Calculations on Sb in Ag at 300 °C with PBEsol barriers and modes in the five-frequency model yield a solute diffusion coefficient as log₁₀ D (D in cm²/s) of -15.70. Calculations on beryllium-doped BP with a dopant concentration of 10^18.87 cm⁻³, grown at 1100 °C and anion share 0.4 with VASP (PBEsol with hybrid band edges) yield a log10 hole carrier concentration (cm-3) of 18.60, an acceptor level measured from the valence-band edge of 0.0792 eV, a log10 of the compensating charge density in e/cm³ of 14.1 and a supersaturation Δμ of -0.0826 eV. With r2SCAN+rVV10, we obtain for the (101) surface of cesium tetrabromopalladate(II) in P4/mmm, tetragonal a surface formation energy of 0.22 J/m². With HSE06 with PBE spin-orbit shift and PBE potential alignment, we obtain for cation-first GaAs on +1.35% strained Si (remark: positive if it keeps its carrier in the second material) a valence-band discontinuity ΔEV of 0.209 eV and an offset between the conduction band minima of 0.301 eV. With VASP (PBEsol with hybrid band edges), we obtain for ZnSe grown in a hydrogen ambient (10^0 bar, 1000 °C, anion share 0.45) with N at a doping level of 10^15.87 cm⁻³ a log10 hole carrier concentration (cm-3) of 15.73, a log10 dopant solubility [cm^-3] of 17.08 and a supersaturation Δμ of -0.369 eV. Calculations on Cu2ICl in P4/nmm, tetragonal with r2SCAN+D4 yield a ΔEf of -0.33 eV per atom. With DFT (r2SCAN), we obtain for interstitial H in Ca3Pd15Sb2 in P4/mmm a H binding energy (one added atom) of 0.57 eV, a V(host + one H atom) − V(host) of 2.7 Å3 and a ΔM_tot of the cell on adding one H atom of 0.00 Bohr magnetons. With DFT (r2SCAN), we obtain for Ca2ZnTeO6 in P21/c a net magnetic moment μ of 0.00 μB per atom. Calculations on cubic zinc telluride with r2SCAN+D4 yield a net magnetic moment μ of 0.00 μB per atom. With VASP (PBEsol, Makov-Payne), we obtain for Al27Ga21N48:Se a (+/−) level depth of -0.573 eV and an energy for optical ionization of 0.0521 eV. With DFT (r2SCAN), we obtain for ZrIr4PtAl2(111) in P4/mmm, tetragonal a surface formation energy of 2.59 J/m². With our DFT code (PBEsol), we obtain for Si: silicon with 3 B and 1 Ga added, and 3 Si removed, in charge state −1, structure 81f421 a relative energy (starting structure = 0) of 0.05 eV. With HSE06 configuration-coordinate curves, with band edges from PBE+U shifted to HSE06, we obtain for Ba in 8 nm of Ga18In18N36 an electron capture barrier ΔEb of 0.000124 eV. With r2SCAN+D4, we obtain for BiAlTeO6 in P312, trigonal a me* of 0.71 mₑ. With our DFT code (LDA, rigid bands), we obtain for CN|Si6|H with 4.5×10¹² electrons per cm² a Stark-induced change in the band gap of -71 meV, a VG of -3.56 V and a capacitive equivalent oxide thickness (CET) of 2.03 nm. With DFT (r2SCAN), we obtain for KZr4Se5 in P63/mmc, hexagonal a net magnetic moment μ of 0.05 μB per atom. Calculations on V2MoO8 in Pmn21, orthorhombic with r2SCAN+rVV10 yield a net magnetic moment μ of 0.00 μB per atom. With hybrid DFT (HSE06), we obtain for chalcopyrite CuBTe2 a volume of 21.7 Å³ per atom. Calculations on ThRuGa2 in Cmcm, orthorhombic with DFT (r2SCAN) yield a theoretical band-gap energy of 0.00 eV. With r2SCAN+rVV10, we obtain for TaPtSi in Pnma, orthorhombic a net magnetic moment μ of 0.00 μB per atom. With r2SCAN+rVV10, for its lowest face, we obtain for SrThSb in I4/mmm, tetragonal a surface formation energy per unit area of 0.51 J/m² and a WF of 2.07 eV. Calculations on the (110) surface of RaAuBi in I41md with r2SCAN+rVV10 yield a surface formation energy of 0.54 J/m². Calculations on Th3Cu4Ge4(011) in Immm, orthorhombic with DFT (r2SCAN) yield a non-dissociative CH4 adsorption energy with the r2SCAN functional of -0.26 eV. With r2SCAN+rVV10, we obtain for GeSiS3 in P21/c, monoclinic a net magnetic moment μ of 0.00 μB per atom. With DFT (r2SCAN), we obtain for K2Cu9S6 in C2, monoclinic a ΔEf of -0.46 eV per atom. Calculations on Tb2TiN2S2 in I4/mmm, tetragonal with DFT (r2SCAN) yield a ΔEf of -2.08 eV per atom. Calculations on SnGeO3 in R-3, rhombohedral with an optimally tuned hybrid (PBE-based, with a spin-orbit correction) yield a theoretical difference between the minimum direct gap and the fundamental gap with the optimally tuned hybrid functional of 1.39 eV. With hybrid DFT (HSE06), we obtain for CaHgO2 in P63/mmc, hexagonal a theoretical band-gap energy of 3.79 eV. With DFT (r2SCAN), we obtain for Fe2Ni5Si in P4/mmm, tetragonal a mass density of 8.30 g/cm^3, an E_hull (compound itself excluded from the hull) of 33 meV/atom, a cohesive energy Ec of 4.90 eV per atom and an electronic density of states at the Fermi level N(EF) of 0.55 per eV per atom. With DD-r2SCANH with spin-orbit coupling, we obtain for KBr2F in P-6m2, hexagonal a minimum direct energy gap less the fundamental gap with the dielectric-dependent hybrid DD-r²SCANH of 0.00 eV. With VASP (PBEsol), we obtain for GaSb, doped with 10^19 cm⁻³ Zn, grown at 450 °C with anion share 1 a log10 hole carrier concentration (cm-3) of 19.04 and a supersaturation Δμ of -0.735 eV. Calculations on ZrCuSn2 in P4/nmm with DFT-PBEsol yield a net magnetic moment μ of 0.00 μB per atom.